VASP (PBEsol, Makov-Payne) run on 10^17.6 cm⁻³ Si in AlGaN with 86% Al, grown at 1300 °C and Δμ(N) = −1.1 eV finished: log₁₀(n/cm⁻³) = 17.39, log10 of the fixed negative charge density in cm⁻³ = 16.7, donor supersaturation = -0.957 eV